single W adatom on 1 ML pseudomorphic Rh/Cu(111)
functional: PBEsol
remark: the same calculation in r2SCAN+rVV10 missed its lab check on metal adatoms; the added element's arrangement is assumed
adsorption energy relative to the free atom (negative = bound): -6.778 eV

a single Ru adatom on Ta(110) with Mg in a quarter of its top layer
functional: r2SCAN+rVV10
remark: this method missed its lab check on metal adatoms; the adatom is metastable, as it's lower once it enters or rearranges the surface; the added element's arrangement is assumed
adsorption energy relative to the free atom (negative = bound): -6.945 eV